Calculated properties

When NpRb4O6 (space group R-3c) is calculated with r²SCAN, the nearest-neighbour Np–O distance is 1.99 Å and the nearest-neighbour Rb–O distance is 2.78 Å.